{"formula": "CH3CHI adsorbed on Ir(111) precovered with 3.1 acac per nm²", "case": "1.61 nm² cell, acac: acetylacetonate", "xc": "rev-vdW-DF2", "remark": "the layer rearranges into a higher form than its reference, and a lower one may exist; the layer has a lower arrangement that the search missed; the search may have missed a lower arrangement of the layer", "adsorbate net charge from Bader charge analysis [e]": 0.06, "work-function difference between the surface with and without the adsorbate [eV]": -0.07, "highest harmonic vibrational frequency of the adsorbate [cm⁻¹]": 3152}
{"formula": "SiHCl₂/Si-terminated NbSi₂(10-12) with an Cl precoverage of 9.1 nm⁻²", "case": "slab area 1.53 × 10⁻¹⁴ cm² per cell", "xc": "rev-vdW-DF2", "remark": "the surface itself rearranges; the layer rearranges into a higher form than its reference, and a lower one may exist; the layer has a lower arrangement that the search missed; the search may have missed a lower arrangement of the layer; may include a further rebuilding of the surface", "adsorbate net charge from Bader charge analysis [e]": -0.05, "work-function difference between the surface with and without the adsorbate [eV]": 0.19, "highest harmonic vibrational frequency of the adsorbate [cm⁻¹]": 2153}
{"formula": "atomic I adsorbate on Si-terminated TaSi₂(10-12) with a preadsorbed Si density of 11.8 per nm²", "case": "slab area 1.53 × 10⁻¹⁴ cm² per cell", "xc": "rev-vdW-DF2", "adsorbate net charge from Bader charge analysis [e]": -0.46, "work-function difference between the surface with and without the adsorbate [eV]": 0.05, "highest harmonic vibrational frequency of the adsorbate [cm⁻¹]": 141}
{"formula": "SiHCl₃ adsorbed at the bare (110) facet of InP", "case": "molecular adsorption, coverage 0.68 nm⁻²", "xc": "r²SCAN+rVV10", "remark": "at best metastable, as a reacted form is lower in r2SCAN+rVV10", "Q_Bader(adsorbate), net [e]": -0.17, "change in vacuum level on adsorption [eV]": 0.32}
{"formula": "SiMe2(NMe2)2 adsorbed on bare Al(111)", "case": "coverage 0.91 per nm², intact", "xc": "r²SCAN+rVV10", "remark": "some Bader basins are ill defined", "Q_Bader(adsorbate), net [e]": -0.14}
{"formula": "atomic H adsorbed on Ru/Si-terminated CsCl-type RuSi(110) precovered with 6.2 P per nm²", "case": "0.97 nm² cell", "xc": "rev-vdW-DF2", "adsorbate net charge from Bader charge analysis [e]": -0.13, "work-function difference between the surface with and without the adsorbate [eV]": -0.05, "highest harmonic vibrational frequency of the adsorbate [cm⁻¹]": 1868}
{"formula": "SiHI₂/Si-terminated Mo₃Si(110) with an Mo precoverage of 17.7 nm⁻²", "case": "slab area 1.35 × 10⁻¹⁴ cm² per cell", "xc": "rev-vdW-DF2", "remark": "an adsorbed state may be short-lived", "adsorbate net charge from Bader charge analysis [e]": -0.45, "work-function difference between the surface with and without the adsorbate [eV]": -0.09, "highest harmonic vibrational frequency of the adsorbate [cm⁻¹]": 2071}
{"formula": "CH₃O/Al-terminated Al₃Ta(110) with an O precoverage of 10.8 nm⁻²", "case": "slab area 1.4 × 10⁻¹⁴ cm² per cell", "xc": "rev-vdW-DF2", "remark": "the surface itself rearranges; the layer rearranges into a lower form than its reference; the layer has a lower arrangement that the search missed", "adsorbate net charge from Bader charge analysis [e]": -0.90, "work-function difference between the surface with and without the adsorbate [eV]": -0.24, "highest harmonic vibrational frequency of the adsorbate [cm⁻¹]": 3041}
{"formula": "F₂ adsorption on fluorinated rutile-phase SnO₂(110) (4.7 F_t and 4.7 F_br per nm²)", "case": "molecular adsorption, coverage 0.78 nm⁻²", "xc": "r²SCAN+rVV10", "Q_Bader(adsorbate), net [e]": -0.01, "change in vacuum level on adsorption [eV]": -0.04}
{"formula": "Al(N(CH3)2)Cp adsorbed on Al-terminated NiAl(100)", "xc": "rev-vdW-DF2", "remark": "an adsorbate's ring lies on the surface, and has nearly left its metal", "adsorbate net charge from Bader charge analysis [e]": -3.06, "work function change upon adsorption at one adsorbate per 1.0 nm² [eV]": -0.50, "highest harmonic vibrational frequency of the adsorbate [cm⁻¹]": 3034}
{"formula": "Al(NMe2)3 adsorbed on Si(111), with one H on each top Si atom", "case": "molecular adsorption, coverage 0.87 nm⁻²", "xc": "r²SCAN+rVV10", "Q_Bader(adsorbate), net [e]": 0.01, "change in vacuum level on adsorption [eV]": -0.20}
{"formula": "ZrCl₄ on pristine β-Mo₂N-type tetragonal W₂N(001)", "case": "molecular adsorption, coverage 0.68 nm⁻²", "xc": "r²SCAN+rVV10", "remark": "the surface is metastable, as it has a lower form", "Q_Bader(adsorbate), net [e]": -0.88, "ΔΦ_ads [eV]": -0.01}